Computed values

According to LDA, trigonal SiGe$_3$ (P3m1) (remark: without LO-TO splitting) has a top zone-centre optical mode of 402 cm⁻¹. At the Stillinger-Weber (force field) level, CdHgS2 (P-4m2) (+2.25% shear strain between [110] and [001]) (remark: without LO-TO splitting) shows a top zone-centre optical mode of 368 cm⁻¹. According to PBE, tetragonal Pb$_2$ZrTiO$_6$ (I4/m) (remark: without LO-TO splitting) has a top zone-centre optical mode of 763 cm⁻¹. According to LDA, trigonal GeSi$_5$ (P3m1) (remark: without LO-TO splitting) has a top zone-centre optical mode of 503 cm⁻¹.